First-principles data

When the H_i defect in AlAs (aluminum arsenide) (charge state -1) is calculated with HSE06, the interatomic distance r between H and its 2nd–5th closest As atoms is 2.91 angstrom, the bond-stretching force constant between hydrogen and each of its 2nd to 5th closest arsenic atoms is 1.1 eV/Å², the separation between hydrogen and its 6th closest neighboring arsenic atom is 3.10 angstrom and the bond-stretching force constant k between H and its 6th closest As atom is 0.4 eV/Å².